HSE06 run on Cr_ad on free-standing ML 2H-MoSe2 (remark: such sites, shapes and spins missed their lab check) finished: vertical height of Cr above the outermost atomic layer of the monolayer, charge state 0 = 1.81 Å, q_Bader(Cr), charge state 0 = 0.57 e
ωB97M-V/SMD//B3LYP-D4 run on Si-N cleavage reaction in silicon nitride wet etching by aqueous H2F3⁻ (model cluster Si(NH2)2F-NHSiH3), 3 further explicit waters, etchant at 1 mol/L, associative path (remark: this method missed its lab check) finished: electronic energy of INT3 (adduct) relative to the separated reactants = -144.3 kJ/mol, electronic energy of the fourth transition state relative to the separated reactants (2 H transfers) = -128.3 kJ/mol, E(adduct INT4) − E(separated reactants) = -155.9 kJ/mol, electronic energy of the fifth transition state relative to the separated reactants (2 H transfers) = -121.6 kJ/mol, ΔE_elec of the adduct Int5 relative to infinitely separated reactants = -189.7 kJ/mol, electronic energy of the sixth transition state relative to the separated reactants (Si-N breaks) = -133.1 kJ/mol
transition-state theory on HSE06-D3(BJ)//r²SCAN+rVV10 (no better than guessing on published processes) run on natively oxidized Cu (modeled by Cu2O(100), 5.6 μ-OH/nm²) vs amorphous SiO2 (4.1 OH/nm²), initial uptake of HfCl4 after the inhibitor butylphosphonic acid (100 Pa; a layer with a one-molecule gap in each cell wherever it stays), precursor at 10 Pa (remark: r2SCAN+rVV10 missed its lab check on sticking probabilities; first steps on ideal surfaces, not a film's selectivity; one patch of a glass that a learned potential made; the slab has a lower form; this approach missed its lab check on selectivity; uptake on SiO2 may be too high; uptake on oxidised Cu is rough) finished: decades of uptake selectivity, oxidised Cu over SiO2, at 150 °C = -12.5, decades of uptake selectivity, oxidised Cu over SiO2, at 250 °C = -10.9, decades of uptake selectivity, oxidised Cu over SiO2, at 350 °C = -9.8
r²SCAN run on low-density amorphous InGaZnO4 (5.24 g/cm³), Zn atom (bonded to 5 O; 3.39 Å from the defect) at interstitial H (charge -1; as H on metal; nearest metals In at 1.8 Å, In at 2.8 Å, Ga at 3.0 Å, Zn at 3.2 Å and In at 3.3 Å) (remark: not checked against measurements; a learned potential made the glass; usually not the lowest form at this charge; includes a lasting rearrangement of the glass; without the cell's charged background, about 0.2 eV higher per unit of positive charge; with the core hole its sign may differ) finished: Zn 1s XPS binding energy shift (initial-state approximation) referenced to the mean of all Zn sites in the defect-free film = -0.43 eV, ΔEB(Zn 1s, initial state) with respect to the same site in the defect-free cell = -0.10 eV
r²SCAN+rVV10 run on N2O adsorbed on amorphous Al2O3 with 7.2 OH per nm², coverage 0.90 per nm², intact (remark: one small patch, and a learned potential made the glass; the surface is metastable, as it has a lower form) finished: energy cost of deforming the surface to its adsorbed geometry = 0.02 eV, energy cost of distorting the adsorbate from its free geometry to its adsorbed geometry = 0.00 eV, interaction energy of the strained adsorbate and surface in the distortion/interaction analysis = -0.51 eV, nonlocal correlation contribution to the adsorption energy (dispersion) = -0.20 eV, ΔZPVE upon adsorption = 0.03 eV, maximum adsorbate vibrational wavenumber (harmonic approximation) = 2362 cm^-1
r²SCAN run on low quartz (silicon dioxide), interstitial iridium atom, net spin 2 μB at charge +1 and 1 μB at charge 0, in a metastable form at charge +1 (remark: such energies were too low in their lab check) finished: vertical optical emission energy, conduction band to defect, charge +1 before capture = 1.62 eV, vertical optical ionization energy, electron to the conduction band, initial charge state 0 = 5.19 eV, photon energy of vertical emission on hole capture at charge 0, if radiative = 1.42 eV, vertical photoionization energy for hole emission from charge state +1 = 4.99 eV
optB88-vdW//rev-vdW-DF2 run on elementary step Rh(cyclo[CCHCHCHCH])* → Rh* + cyclo[CCHCHCHCH]* over RhAl(110) with mixed Al/Rh termination (remark: this method puts whole depositions too far uphill) finished: reaction energy E_rxn, non-interacting separate adsorbates = 0.45 eV
PBE0-D3(BJ) run on gas-phase reaction BiH2Me → BiH2 + Me finished: length of the Bi-C bond to the dissociating ligand before dissociation = 2.255 Å, total Mayer-Wiberg bond order to the leaving ligand = 0.98, relaxed force constant of the dissociating bond = 180 N/m, q_Bader(leaving ligand) in the reactant = -0.28 e, non-ZPE-corrected dissociation energy to fragments in their unrelaxed geometries = 253 kJ/mol
LAK + Boltzmann transport with a constant relaxation time run on CaAu5 [F-43m], r2SCAN structure (remark: the same calculation in r2SCAN missed its lab check on Hall coefficients for a constant mean free path) finished: ordinary RH (295 K, B → 0) = -4.40 ×10⁻¹⁰ m³/C
harmonic transition-state theory on r²SCAN+rVV10//rev-vdW-DF2 run on decomposition of adsorbed Ta(NH3)F5 to adsorbed Ta(NH3)F4 and adsorbed F on the nitrogen-terminated (10-11) face of ε-TaN (remark: the same calculation in rev-vdW-DF2 missed its lab check on barriers) finished: log10 of the forward rate constant in s⁻¹ at 200 °C = 9.5, log10 of the forward rate constant in s⁻¹ at 300 °C = 10.1, log10 of the forward rate constant in s⁻¹ at 400 °C = 10.5, log10 of the site-normalized backward rate constant in s⁻¹ at unit coverages, 300 °C = 0.5
transition-state theory on optB88-vdW//r²SCAN+rVV10 (no better than guessing on published processes) run on bare Ru(0001) vs. methylated amorphous SiO2 standing in for SiOCH, σ(Si-CH3) = 2.8 nm⁻², σ(OH) = 1.4 nm⁻², initial uptake of tricarbonyl(trimethylenemethane)ruthenium after the inhibitor thiophene (100 Pa; a full layer wherever it stays), precursor at 10 Pa (remark: r2SCAN+rVV10 missed its lab check on sticking probabilities; first steps on ideal surfaces, not a film's selectivity; one patch of a glass that a learned potential made; the limits are for a further step that takes 1 s or no time; the slab may have a lower form; this approach missed its lab check on selectivity; uptake on Ru(0001) may be too high; uptake on SiOCH may be too low) finished: lower limit of the common logarithm of the Ru(0001)-to-SiOCH uptake-rate ratio at 250 °C = 3.3, lower limit of the common logarithm of the Ru(0001)-to-SiOCH uptake-rate ratio at 350 °C = 1.1, upper end of the range of log10(rate on Ru(0001) / rate on SiOCH) for uptake at 250 °C = 4.9, upper end of the range of log10(rate on Ru(0001) / rate on SiOCH) for uptake at 350 °C = 6.3
ωB97M-V/SMD//B3LYP-D4 run on the aqueous cleavage of the Si-N bond of Si(OH)3-NH2 (a cluster model of silicon nitride) by F⁻ with NH4⁺, 3 further explicit waters, etchant at 1 mol/L, its parts already together, associative path (remark: this method missed its lab check; the change with temperature is unreliable; ωB97M-V's Si-N barriers are far below those from measured etch rates) finished: Gibbs free energy barrier at 80 °C (largest rise from the reactants or any preceding minimum) = 51.7 kJ/mol, decadic logarithm of the Eyring–Polanyi rate per bond in s⁻¹ at 80 °C with the pre-formed etchant complex at 1 mol dm⁻³ = 5.2
r²SCAN run on ruthenium monoaluminide [Pm-3m], under a constant hydrostatic pressure of 4 GPa, in tension along [111], other stresses relaxed, stress and strain counted from the hydrostatic state (remark: run without spin, though a magnetic state lies lower at the highest stress; past the first instability in r2SCAN) finished: Ru-Al bond length (most elongated bond of this type) under a tensile strain of 30% = 3.337 Å
RPBE//rev-vdW-DF2 run on CH3C/δ-Ni2Si(100), Ni-terminated surface (lattice constants c > a > b), 1.05 nm² cell (remark: not checked against measurements; lies above a mixture of thinner and denser layers in rev-vdW-DF2) finished: integral formation energy per adsorbate at 3.8 nm⁻², CH4(g)/H2(g) references = 3.16 eV, integral formation energy per adsorbate at 6.7 nm⁻², CH4(g)/H2(g) references = 3.20 eV
RPBE ΔSCF on r²SCAN+rVV10 geometries run on bare Al(111), O atom (bonded to Mo, and to Al of the surface; one of 2 alike) of intact adsorbed MoO2Cl2, coverage 0.91 per nm² (remark: not checked against measurements; partly dissociated, with a bond stretched by over 18%; at best metastable, as a reacted form is lower) finished: O 1s CLS vs. Mo-bonded O in gas-phase MoO2Cl2 (WF of the adsorbate-free surface added) = -4.76 eV
rev-vdW-DF2//r²SCAN+rVV10 run on initially bare Ru(10-10), after adsorbing 6.5 O per nm², removal of one surface atom as RuO3(g), 0.92 nm² cell (remark: not checked against measurements; an upper bound; r2SCAN+rVV10's magnetism here may be an artefact) finished: E_rem, lowest value among the sites found, any ligands sourced from the surface = 7.89 eV